DFT results

rev-vdW-DF2 on r2SCAN+rVV10 geometries predicts that Rh/1T-ZrS2 monolayer with one upper-face S monovacancy (one Rh atom, no substrate) (remark: not checked against measurements) has an energy barrier for penetration through the sheet from above, measured from the landing site of 1.01 eV and a crossing barrier from the lower face to the upper face, with the landed adatom as initial state of 1.73 eV.
r²SCAN gives an O atom (bonded to 4 In; 3.19 Å from the defect) at an O vacancy holding one H (charge -1; as H on metal; the missing O was bonded to 3 In; nearest metals In at 1.9 Å, In at 2.0 Å, In at 2.4 Å, In at 2.7 Å and Zn at 4.0 Å) in amorphous indium zinc oxide with an atomic In:Zn ratio of 5:1 (remark: not checked against measurements; a learned potential made the glass; the structure isn't a minimum in HSE06; it may ionize in a larger cell; metals trap two of the electrons, and in HSE06 such forms are almost never as stable as charge +1; without the cell's charged background, about 0.2 eV higher per unit of positive charge; with the core hole its sign may differ) an O 1s XPS binding energy shift (initial-state approximation) referenced to the mean of all O sites in the defect-free film of -0.01 eV and a defect-induced initial-state shift in the O 1s binding energy of the same atom of -0.10 eV.
r2SCAN-D4//PBE0-D3(BJ) predicts that the gas-phase reaction Sr(iPrCp)2 → Sr(iPrCp) + iPrCp (remark: not checked against measurements) has a bond strength as the dissociation enthalpy at T = 298 K of 355.0 kJ/mol.
PBEsol predicts that O diffusion along the Σ13 (510)[001] symmetric tilt grain boundary in bcc Mo (remark: the same calculation in r2SCAN missed its lab check) has an energy difference between substitutional O and the most stable state of O there of 1.03 eV and a relative energy of interstitial O, referenced to the most stable O state there of 0.00 eV.